First-principles data

compound	symmetry	case	functional	relaxation volume (charge -1, Fermi level at the valence band top) [Å³]	relaxation volume (charge -1, Fermi level at the conduction band bottom) [Å³]	slope of the formation energy with tensile biaxial strain in the (001) plane (charge -1, Fermi level at the valence band top, minimum over orientations) [meV/%]	slope of the formation energy with tensile biaxial strain in the (001) plane (charge -1, Fermi level at the valence band top, maximum over orientations) [meV/%]	slope of the formation energy with tensile strain under uniaxial stress along [110] (charge -1, Fermi level at the valence band top, minimum over orientations) [meV/%]	slope of the formation energy with tensile strain under uniaxial stress along [110] (charge -1, Fermi level at the valence band top, maximum over orientations) [meV/%]
zinc-blende GaAs	F-43m	interstitial Ir, in its lowest form at each charge	r2SCAN	18.3	0.5	-110	-65	-61	-32